formula, symmetry, theory, computed bandgap [eV]
Pb2O(TeO3), C2/m, DD-r2SCANH with spin-orbit coupling, 3.88